Computed values

Sr2SnS3 [C2/c], (001) surface, 4.0 Å film by SG4 => ionization potential 3.65 eV
O3 Pd1 Te1 [No. 11], two-dimensional structure, layer count 1 by DFT-PBEsol => ionization potential 4.41 eV
Mo1 S4 Te2 W2, neutral Te antisite on the S site (TeS) (site 4 of 4) in a sheet, 27-atom supercell by DFT (r2SCAN) (remark: doubtful) => ionization potential 4.95 eV
(001) rutile HfO₂ surface [No. 136], 6.4 Å thin film by DFT (r2SCAN) => ionization potential 6.70 eV
InSbSnS [R3m], (11-20) surface, 9.5 Å film by r2SCAN+rVV10 => ionization potential 4.82 eV
(100) In1 N1 O1 Zn1 surface [No. 29], 11.7 Å thin film by SOGGA => ionization potential 5.30 eV
(112̄0) Ga1 Na1 Si1 surface [No. 194], 8.2 Å thin film by HISS => ionization potential 4.36 eV
(001) Ge1 Si1 Sn2 surface [No. 11], 20.9 Å thick hydrogen-passivated film by TASK => ionization potential 4.47 eV
Pt3 Se4 Te2 [No. 8], two-dimensional structure, 2-layer slab by r2SCAN+D3(BJ)-ATM (remark: doubtful) => ionization potential 4.44 eV
(110) Pb6 S5 Te1 surface [No. 10], 7.3 Å thin film by HSEsol+SOC => ionization potential 5.54 eV
(110) As1 Ga1 In1 N1 surface [No. 26], 13.2 Å thin film by N12 => ionization potential 4.79 eV
LiAuS2 [C2/m], (110) surface, 12.6 Å film by DFT (r2SCAN) => ionization potential 5.54 eV
(112̄0) Bi2 Ca1 Li2 Na2 surface [No. 166], 12.3 Å thin film by MS0 => ionization potential 3.79 eV
S2 Se1 Sn2 Te1 [No. 6], two-dimensional structure, layer count 1 by r2SCAN+rVV10 (remark: doubtful) => ionization potential 5.85 eV
(001) As1 Rh1 S1 surface [No. 198], 5.8 Å thin film by r2SCAN+D3(BJ) => ionization potential 5.16 eV
CdZnS2 [Cm], (010) surface, 7.9 Å film by HISS => ionization potential 7.04 eV
(010) As1 Cu1 Ga2 Se2 surface [No. 36], 6.8 Å thin film by DFT (r2SCAN) => ionization potential 5.19 eV
KTlCl2 [Fm-3m], (110) surface, 5.3 Å film by DFT (r2SCAN) => ionization potential 5.95 eV
(100) S2 Se1 Y2 surface [No. 71], 12.0 Å thin film by DFT-PBEsol => ionization potential 4.85 eV
(010) Br1 Li1 O2 Po1 surface [No. 11], 8.2 Å thin film by DFT (r2SCAN) => ionization potential 6.65 eV
Tl2RuCl2Br4 [C2/m], (110) surface, 11.3 Å film by HISS => ionization potential 7.30 eV
Y2OS2 [P21/c], (001) surface, 10.1 Å film by hybrid DFT (HSE06) => ionization potential 6.71 eV
SnGe4Te5 [Cm], (010) surface, 8.4 Å film by DFT-PBEsol => ionization potential 4.54 eV
(100) Cd2 Mg1 S2 Se1 surface [No. 44], 4.1 Å thin film by DFT-PBEsol => ionization potential 6.05 eV